Simulation summary

## O vacancy with 2 F atoms added near the interface between orthorhombic HfO2(100) and amorphous SiO2, 0.7 Å from interface 1, on the orthorhombic HfO2 side
DFT-HSE06 results
remark: one site in one model; a lower state of another sort isn't counted; includes a wider rearrangement of the stack; not checked against measurements
−ΔE for the capture of 2 free F atoms, with q = +2 before and after capture: 5.99 eV
binding energy (positive if bound) relative to 2 free F atoms (Fermi level at the VBM of orthorhombic HfO2): 5.99 eV
binding energy (positive if bound) relative to 2 free F atoms (Fermi level at mid-gap of orthorhombic HfO2): 8.56 eV

## O vacancy with 2 F atoms added near the interface between orthorhombic Hf0.5Zr0.5O2(100) and amorphous SiO2, at a depth of 1.9 Å in amorphous SiO2 from interface 1
DFT-HSE06 results
remark: one site in one model; the defect moves or rebonds away from this site; a nearby site is lower; a lower state of another sort isn't counted; not checked against measurements
binding energy (positive if bound) relative to 2 free F atoms (Fermi level at the VBM of orthorhombic Hf0.5Zr0.5O2): 4.09 eV

## complex of one nitrogen vacancy and 2 fluorine atoms near the interface of Si3N4 on the polar surfaces of GaN, a-Si3N4/GaN(000-1) N-face, interface 2, 1.4 Å into the a-Si3N4
DFT-HSE06 results
remark: one site in one model; not checked against measurements
−ΔE for the capture of 2 free F atoms, with q = +1 before and after capture: 9.12 eV
−ΔE for the capture of 2 free F atoms, with q = 0 before and after capture: 9.30 eV
−ΔE for the capture of 2 free F atoms, with q = -1 before and after capture: 10.09 eV
E_bind (positive = bound) referenced to 2 F atoms in vacuum, E_F = E_V of GaN: 9.72 eV
dissociation energy into 2 free F atoms, Fermi level at midgap of GaN: 9.12 eV
binding energy relative to 2 free F atoms (positive if bound), Fermi level at the CBM of GaN: 10.09 eV

## complex of one nitrogen vacancy and 2 fluorine atoms near the interface of Si3N4 on the polar surfaces of Al0.25Ga0.75N, 1.4 Å from interface 1 on the Al0.25Ga0.75N side, metal-face Al0.25Ga0.75N(0001) in contact with Si3N4
DFT-HSE06 results
remark: one site in one model; not checked against measurements
−ΔE for the capture of 2 free F atoms, with q = +1 before and after capture: 8.61 eV
−ΔE for the capture of 2 free F atoms, with q = 0 before and after capture: 8.33 eV
−ΔE for the capture of 2 free F atoms, with q = -1 before and after capture: 9.09 eV
E_bind (positive = bound) referenced to 2 F atoms in vacuum, E_F = E_V of Al0.25Ga0.75N: 7.32 eV
dissociation energy into 2 free F atoms, Fermi level at midgap of Al0.25Ga0.75N: 8.61 eV
binding energy relative to 2 free F atoms (positive if bound), Fermi level at the CBM of Al0.25Ga0.75N: 9.09 eV

## V_N–2F complex near the Al2O3/Al0.25Ga0.75N(0001) interface, 1.5 Å from the Al2O3/Ga-face Al0.25Ga0.75N(0001) interface (interface 1), on the Al0.25Ga0.75N side
DFT-HSE06 results
remark: one site in one model; includes a wider rearrangement of the stack; not checked against measurements
−ΔE for the capture of 2 free F atoms, with q = 0 before and after capture: 9.03 eV

## an O vacancy with added 2 F near the interface of Al2O3 on As-terminated GaAs(001), 1.8 Å into the amorphous Al2O3 from interface 1, the upper As-terminated (001) face of GaAs against Al2O3
DFT-HSE06 results
remark: one site in one model; not checked against measurements
−ΔE for the capture of 2 free F atoms, with q = 0 before and after capture: 11.26 eV
E_bind (positive = bound) referenced to 2 F atoms in vacuum, E_F = E_V of GaAs: 11.26 eV
dissociation energy into 2 free F atoms, Fermi level at midgap of GaAs: 11.26 eV
binding energy relative to 2 free F atoms (positive if bound), Fermi level at the CBM of GaAs: 11.26 eV